{"formula": "tetragonal SrHCl", "sg": "P4/nmm, tetragonal", "xc": "r2SCAN meta-GGA", "magnetization M [μB/atom]": 0.00}
{"formula": "rhombohedral Zr2CoAl3", "sg": "R-3m, rhombohedral", "xc": "r2SCAN meta-GGA", "spontaneous volume magnetostriction ωs relative to the non-magnetic state [%]": 1.68, "unit-cell deformation ΣM between spin-polarised and non-spin-polarised structures [%]": 0.48}
{"formula": "VS2", "sg": "R3m", "xc": "r²SCAN+rVV10", "remark": "the magnetic order is undecided", "magnetization M [μB/atom]": 0.33}
{"formula": "tetragonal Cu2PS4", "sg": "I-4, tetragonal", "case": "(101) surface", "xc": "r2SCAN meta-GGA", "surface energy per unit area [J/m²]": 0.45}
{"formula": "triclinic Mg16Hg16ZnSe16S16", "sg": "P1, triclinic", "case": "spin-paired calculation", "xc": "r²SCAN+rVV10", "ρ [g cm⁻³]": 5.46, "energy of cohesion [eV per atom]": 2.93}
{"formula": "tetragonal CuHg2AlS4", "sg": "I-4, tetragonal", "xc": "r2SCAN meta-GGA", "ρ [g cm⁻³]": 5.91, "E_compound − E_competing phases [meV atom⁻¹]": 17, "energy of cohesion [eV per atom]": 3.11}
{"formula": "triclinic Sr2As2O7", "sg": "P-1, triclinic", "xc": "r2SCAN meta-GGA", "atomic volume [A^3/atom]": 14.8}
{"formula": "tetragonal RaTaO2N", "sg": "P4/mmm, tetragonal", "case": "(112) surface", "xc": "r²SCAN+rVV10", "surface energy per unit area [J/m²]": 1.30}
{"formula": "orthorhombic La4AsTe3", "sg": "Cmmm, orthorhombic", "xc": "r²SCAN+rVV10", "ρ [g cm⁻³]": 6.43, "E_compound − E_competing phases [meV atom⁻¹]": 3, "energy of cohesion [eV per atom]": 5.31, "density of states at the Fermi level [per eV per atom]": 0.51}
{"formula": "tetragonal Y7Pd40PtSn8", "sg": "I4/mmm, tetragonal", "case": "spin-paired calculation", "xc": "r2SCAN meta-GGA", "ρ [g cm⁻³]": 10.02, "energy of cohesion [eV per atom]": 4.66, "density of states at the Fermi level [per eV per atom]": 0.224}
{"formula": "cubic ordered Mg0.25Zn0.75S", "sg": "P-43m, cubic", "xc": "HSE06 hybrid DFT", "magnetization M [μB/atom]": 0.00}
{"formula": "cubic BiRhS", "sg": "P2_13, cubic", "xc": "r²SCAN+rVV10", "ρ [g cm⁻³]": 9.79, "E_compound − E_competing phases [meV atom⁻¹]": -76, "energy of cohesion [eV per atom]": 4.34, "lab value": "density = 9.88 g/cm³ (pyrite-type derivative, 298 K, X-ray density)"}
{"formula": "tetragonal Ga2TeSe2", "sg": "I4_1md, tetragonal", "xc": "r2SCAN meta-GGA", "bulk modulus [GPa]": 26}
{"formula": "tetragonal NiSbO4", "sg": "I4_1md, tetragonal", "xc": "r2SCAN meta-GGA", "bulk modulus [GPa]": 196}
{"formula": "W23Rh48Si", "sg": "Pm", "xc": "r2SCAN meta-GGA", "calculated VBM–CBM gap [eV]": 0.00}
{"formula": "monoclinic BiIn3S6", "sg": "P2_1/m, monoclinic", "case": "(30-1) surface", "xc": "r²SCAN+rVV10", "surface energy per unit area [J/m²]": 0.44}
{"formula": "chalcopyrite BeSiAs2", "case": "(110) surface", "xc": "band alignment in G0W0 (on r²SCAN's bands)", "IP (G0W0) [eV]": 6.10, "G0W0 electron affinity of the most stable surface [eV]": 4.17}
{"formula": "Th3P4-type La3Se4", "xc": "r²SCAN+rVV10, quasi-harmonic to first order", "direction-averaged linear expansion coefficient αL(300 K) computed with the r2SCAN functional [ppm/°C]": 15.3, "linear thermal expansivity α averaged from 300 K to 1000 K using the r2SCAN meta-GGA [ppm/°C]": 15.8, "mode-averaged Grüneisen parameter at 300 K calculated with the r²SCAN functional": 2.06, "isochoric temperature derivative of pressure at 300 K from r2SCAN [MPa/K]": 3.18}
{"formula": "trigonal FeCo3Al2", "sg": "P-3m1, trigonal", "xc": "r2SCAN meta-GGA", "bulk modulus [GPa]": 192}
{"formula": "orthorhombic LaPd2Al10", "sg": "Fmmm, orthorhombic", "xc": "r2SCAN meta-GGA", "enthalpy of formation [eV per atom]": -0.44}
{"formula": "orthorhombic HfNb2Mo", "sg": "Immm, orthorhombic", "xc": "r2SCAN meta-GGA", "modulus of rigidity (G) [GPa]": 57, "modulus of elasticity [GPa]": 154}
{"formula": "rhombohedral FeAl15Sb12As4", "sg": "R3m, rhombohedral", "xc": "r²SCAN+rVV10", "atomic volume [A^3/atom]": 27.3}
{"formula": "orthorhombic Au2SnO3", "sg": "P2_12_12_1, orthorhombic", "xc": "r²SCAN, without spin-orbit coupling, over all directions", "average electron effective mass [m₀]": 0.31}
{"formula": "tetragonal ThNi2Sn2", "sg": "P4/nmm, tetragonal", "xc": "r2SCAN meta-GGA", "enthalpy of formation [eV per atom]": -0.53}
{"formula": "HfTa2Te6", "sg": "C2/m", "xc": "r²SCAN+D4", "remark": "the magnetic order is undecided", "largest site-resolved magnetic moment [μ_B]": 0.21, "saturation magnetization [T]": 0.03, "absolute DOS spin polarization at EF [%]": 2, "energetic preference for ferromagnetism over the lowest-lying alternative ordering [meV per magnetic atom]": 0.0}
{"formula": "Sr6Ga5N", "sg": "R-3c", "case": "(10-11) surface", "xc": "r2SCAN meta-GGA", "surface energy per unit area [J/m²]": 0.78}
{"formula": "ZnSiSbP", "sg": "I212121", "xc": "r2SCAN meta-GGA", "calculated smallest direct gap [eV]": 0.74}
{"formula": "cubic V2MoRe", "sg": "Fm-3m, cubic", "xc": "r2SCAN meta-GGA", "ρ [g cm⁻³]": 11.38, "E_compound − E_competing phases [meV atom⁻¹]": -12, "energy of cohesion [eV per atom]": 5.95, "density of states at the Fermi level [per eV per atom]": 0.46}
{"formula": "chalcopyrite AgAlSe2", "sg": "I-42d", "case": "neutral Al vacancy", "xc": "r2SCAN meta-GGA", "change in total cell magnetization due to one vacancy [μ_B]": 1}
{"formula": "tetragonal ScPd4Au3", "sg": "I4/mmm, tetragonal", "xc": "r2SCAN meta-GGA", "modulus of rigidity (G) [GPa]": 47, "modulus of elasticity [GPa]": 129}
{"formula": "tetragonal Ca3BN3", "sg": "P4/mmm, tetragonal", "xc": "r²SCAN, harmonic", "lowest zone-center optical phonon frequency from r2SCAN (imaginary modes shown as negative) [cm^-1]": 109, "ω_max(Γ) (r2SCAN, no LO-TO splitting) [cm^-1]": 1723, "r2SCAN minimum phonon frequency ω_min over cell-doubling modes (< 0 if imaginary) [cm^-1]": 25, "most negative vibrational frequency with the r2SCAN meta-GGA (0 if all frequencies are real) [cm^-1]": 0, "highest phonon frequency calculated with r2SCAN [cm^-1]": 1774, "mean phonon wavenumber at the r²SCAN level [cm^-1]": 400}
{"formula": "tetragonal CoGa2", "sg": "P4/mmm, tetragonal", "xc": "r2SCAN meta-GGA", "modulus of rigidity (G) [GPa]": 72, "modulus of elasticity [GPa]": 184}